Computed values

formula & system & theory & remark & E$_{TS}$ − E(gas-phase reactant) [eV] \\
\hline
step HCOOH* → HCOO* + H* on DMPD-precovered Ru(10$\bar{1}$5) (1.2 DMPD/nm²) & 1.69 nm² cell, dmpd: 2,4-dimethylpentadienyl & optB88-vdW//rev-vdW-DF2 & the same calculation in rev-vdW-DF2 missed its lab check on clean surfaces' barriers; any barrier to entering the layer is left out & -0.91 \\
CH$_{3}$CH$_{2}$I* dissociation to CH$_{2}$CH$_{2}$I* + H* on F/Mo(110) with 10.7 F atoms/nm² & 1.12 nm² cell & r²SCAN+rVV10//rev-vdW-DF2 & the same calculation in rev-vdW-DF2 missed its lab check on clean surfaces' barriers; the layer has a lower arrangement that the search missed; the barrier may be too high, as the path starts above the reactants' lowest state; the layer rearranges into a higher form than its reference, and a lower one may exist; any barrier to entering the layer is left out & -0.18 \\
reaction Rh(C2H4)2(Cp)* → Rh(cyclo[CCHCHCHCH])(C2H4)2* + H* on Rh(100) & - & optB88-vdW//rev-vdW-DF2 & the same calculation in rev-vdW-DF2 missed its lab check; the barrier may be far too high, as the path may not begin at the reactant's lowest pose & -2.71 \\
formation of Ir(CH$_{2}$CHCH$_{2}$)(CO)$_{2}$* and CO* from Ir(CH$_{2}$CHCH$_{2}$)(CO)$_{3}$* on the (111) facet of Ir already carrying 5.6 CO* per nm² & 1.61 nm² cell & rev-vdW-DF2 & this method missed its lab check on clean surfaces' barriers; the barrier may be far too high, as the path may not begin at the reactant's lowest pose & -2.36 \\